Simulation summary

[r2SCAN+rVV10] orthorhombic NiBaO₂ (No. 63), (110)-oriented surface, without spin polarization: specific surface energy = 0.9 J m-2